Computed values

Ag(100)|MgO|MgO|NiO by r2SCAN -> surface work function 3.77 eV, energy of ordering (ΔE_order) 106 meV, film stress 3.54 N/m, work of separation W_sep 0.615 J m-2